r²SCAN+U predicts that Cu$_2$Ni$_2$O$_5$ (space group C2/m) has a volume of 9.5 Å³/atom.

r²SCAN gives Mg$_7$Zn$_2$Fe$_{21}$O$_{39}$N (space group P1) a volume of 10.7 Å³/atom.

r²SCAN predicts that ScZn$_2$Ge$_3$ (space group R$\bar{3}$m) has a volume of 19.8 Å³/atom.

r²SCAN predicts that Co$_2$Ni (space group Pnma) has a volume of 10.6 Å³/atom.

r²SCAN+U+rVV10 predicts that Co$_3$TeO$_5$ (space group P3$_1$21) has a volume of 11.6 Å³/atom.

r²SCAN predicts that BaCoN (space group Pnma) has a volume of 20.3 Å³/atom.

r²SCAN predicts that YNi$_2$Al$_3$ (space group P6/mmm) has a volume of 15.7 Å³/atom.

r²SCAN predicts that SrPdSc$_2$O$_6$ (space group P6$_3$/mcm) has a volume of 14.9 Å³/atom.

r²SCAN predicts that SrSn$_2$ (space group P$\bar{3}$m1) has a volume of 33.1 Å³/atom.

r²SCAN+D4 gives Li$_2$WS$_4$ (space group I$\bar{4}$2m) a volume of 24.7 Å³/atom.

r²SCAN+U gives MoRuAu2O6 (space group P-1) a volume of 12.9 Å³/atom.

r²SCAN gives Fe$_3$Co$_2$Be (space group P4/mmm) a volume of 10.9 Å³/atom.

r²SCAN predicts that SrSb$_2$Te$_4$ (space group R$\bar{3}$m) has a volume of 35.5 Å³/atom.

r²SCAN+rVV10 gives Y$_2$PtSe$_5$ (space group P$\bar{1}$) a volume of 23.0 Å³/atom.

r²SCAN+rVV10 gives NbSe (space group C2/m) a volume of 19.4 Å³/atom.

r²SCAN predicts that MgHfMn$_2$ (space group P1) has a volume of 17.6 Å³/atom.

r²SCAN gives Y$_2$RuO$_5$ (space group C2/c) a volume of 14.8 Å³/atom.

r²SCAN predicts that Zr$_9$CoPd$_8$CuPb$_9$ (space group I$\bar{4}$m2) has a volume of 21.5 Å³/atom.

r²SCAN+rVV10 predicts that Sc$_4$Ru$_2$CdZn (space group P4/mmm) has a volume of 17.9 Å³/atom.

r²SCAN gives Mo$_3$Re$_2$C$_4$ (space group P6$_3$/mmc) a volume of 10.7 Å³/atom.

vdW-DF3-opt2 predicts that GeSbTe (space group P$\bar{3}$m1) has a volume of 29.1 Å³/atom.

HSE gives Sr$_4$CuO$_5$ (space group Immm) a volume of 15.6 Å³/atom.

r²SCAN+rVV10 predicts that GaP$_3$N$_6$ (space group P6/mmm) has a volume of 11.3 Å³/atom.

r²SCAN+rVV10 predicts that CuCoAuSe3 (space group P2/m) has a volume of 20.8 Å³/atom.

r²SCAN gives Fe$_2$Sn$_{13}$ (space group P$\bar{1}$) a volume of 26.7 Å³/atom.

r²SCAN+rVV10 predicts that CuNiFeKrS4 (space group C2/m) has a volume of 19.8 Å³/atom.

r²SCAN gives K$_3$Ni$_3$Ta$_3$SiO$_{17}$ (space group P3m1) a volume of 10.7 Å³/atom.

r²SCAN predicts that Mn3InAl5 (space group P4/nmm) has a volume of 15.5 Å³/atom.

r²SCAN predicts that ZrErSbO5 (space group P2/c) has a volume of 14.4 Å³/atom.

r²SCAN predicts that Cu$_2$WO$_6$ (space group P4$_2$/mnm) has a volume of 10.2 Å³/atom.

r²SCAN predicts that Hf4Zr3N (space group Pm) has a volume of 20.1 Å³/atom.

r²SCAN+rVV10 predicts that Zr$_2$S$_5$ (space group P2$_1$/m) has a volume of 21.9 Å³/atom.